First-principles data

Q: What does rev-vdW-DF2 give for monoclinic Bi₄Se₇S (Cm)?
A: The hole mass (harmonic mean over directions) is 0.233 m_e and the energy of mixing from BiSe2 and BiS2 in the C2/m structure is 2.462 meV/atom.

Q: What does BEEF-vdW give for Li substituting for Cu (site 5 of 5) in AgCu7 (P2/m) (1 in 28)?
A: The density of states within about 0.4 eV of the Fermi level is 0.282 states/eV per atom.

Task: estimate the DFT (r2SCAN) result for trigonal Al₃PdCa₃Ge₂ (P31m).
Answer: density of states within about 0.4 eV of the Fermi level 0.357 states/eV per atom

Q: What does DFT-PBEsol give for a substitutional Al impurity at the Ni site (site 1 of 3) in rhombohedral Ni₅Mg₃O₈ (R-3m) (1 in every 10 substituted) (remark: not the ground state)?
A: The largest spin moment on one atom is 1.553 μB.